When Mg4CuO5 (I4/m) is calculated with HSEsol, the maximum local spin moment is 0.772 μB.
When ZnSnO2 (P4mm) is calculated with LDA, the directionally averaged hole effective mass (harmonic mean) is 1.058 m_0.
We ran SevenNet-0 (machine-learned potential) on CsCdCl3 (Pm-3m) (on the lattice of CsCdBr3) and found that its shear modulus (VRH average) is 7.27 GPa, its Hill-averaged Young's modulus is 18.35 GPa, its elastic stiffness c11 is 21.51 GPa, its elastic stiffness c12 is 8.44 GPa, its elastic stiffness c44 is 7.81 GPa and its polycrystalline Poisson's ratio ν (Hill average) is 0.261.
We ran SevenNet-l3i5 (machine-learned potential) on Ta3VO10 (Pm) (remark: without LO-TO splitting) and found that its maximum zone-center phonon frequency (no LO-TO splitting) is 921 cm-1.
When wurtzite lithium fluoride (+2% biaxial strain in the (11-20) plane) is calculated with GGA-PBEsol, the static dielectric constant ε_0 is 4.5. In experiments on unstrained LiF (Fm-3m), the static permittivity is 9.01.
When BaCuIrAs2 (I-4m2) is calculated with LDA, the cell volume per atom is 20.3 Å³/atom.
We ran GGA-PBE on Mg2C2O3Te3 (C2) and found that its directionally averaged hole effective mass (harmonic mean) is 0.345 m_0.
When TiNiCuAl (P4mm) is calculated with WC, the net magnetic moment μ is 0.10 Bohr magnetons per atom.